Ba1 Sn2(11-20) (space group No. 164) by DFT-PBE => workfunction 3.56 eV